DFT results

rock salt tin arsenide, single-crystalline, specularity parameter p = 0, average over crystal orientations; r2SCAN + spin-orbit coupling + a Boltzmann size-effect model (remark: not checked against measurements; its bulk resistivity comes from a calculation that missed its lab check; the phonons aren't converged); thin-film resistivity at 295 K (5 nm thick): 20.0 μΩ cm; thin-film resistivity at 295 K (10 nm thick): 14.7 μΩ cm; thin-film resistivity at 295 K (20 nm thick): 12.1 μΩ cm; thin-film resistivity at 295 K (50 nm thick): 10.6 μΩ cm
ZrSi2-type hafnium disilicide, (011) surface orientation, in-plane transport direction orthogonal to [100], no grain boundaries, purely diffuse surface scattering; r2SCAN + a Boltzmann size-effect model (remark: not checked against measurements; its bulk resistivity comes from a calculation that missed its lab check); thin-film resistivity at 295 K (5 nm thick): 80.3 μΩ cm; thin-film resistivity at 295 K (10 nm thick): 58.8 μΩ cm; thin-film resistivity at 295 K (20 nm thick): 46.8 μΩ cm
PdBi (P6₃/mmc), (0001) surface orientation, in-plane transport direction orthogonal to [112̄0], no grain boundaries, purely diffuse surface scattering; r2SCAN + a Boltzmann size-effect model (remark: not checked against measurements; its bulk resistivity comes from a calculation that missed its lab check); thin-film resistivity at 295 K (5 nm thick): 22.3 μΩ cm; thin-film resistivity at 295 K (10 nm thick): 16.6 μΩ cm; thin-film resistivity at 295 K (20 nm thick): 13.4 μΩ cm
AlB2-type niobium diboride, (101̄0) surface orientation, in-plane transport direction orthogonal to [1̄21̄0], no grain boundaries, purely diffuse surface scattering; r2SCAN + a Boltzmann size-effect model (remark: not checked against measurements; its bulk resistivity comes from a calculation that missed its lab check); thin-film resistivity at 295 K (5 nm thick): 15.5 μΩ cm; thin-film resistivity at 295 K (10 nm thick): 12.5 μΩ cm; thin-film resistivity at 295 K (20 nm thick): 10.9 μΩ cm